DFT results

We ran PET-OMAD-S (machine-learned potential) on TiTa₂WN₄ (titanium tantalum tungsten nitride) in P3m1 and found that its C44 is 175.6 GPa and its VRH Poisson's ratio is 0.240.
We ran GGA-PBEsol on α-rubidium azide and found that its C44 is 8.78 GPa, its VRH Poisson's ratio is 0.277, its polycrystalline longitudinal sound velocity is 3.440 km/s, its polycrystalline transverse sound velocity is 1.911 km/s and its elastic-constant Debye temperature T_D is 240.5 K.